formula, symmetry, theory, result
MnCuCoAl, F-43m, DFT-r2SCAN, DOS within ~0.2 eV of E_F 0.451 states/eV per atom; average Fermi velocity 5.583 10⁵ m/s; spin polarization near E_F -28.79 %; shear modulus (VRH average) 72.59 GPa; polycrystalline Young's modulus (Hill) 184.4 GPa; C11 173.7 GPa
cubic Sn4Ni5Cu3Zr4, "P-43m, cubic", DFT-r2SCAN, DOS within ~0.4 eV of E_F 0.332 states/eV per atom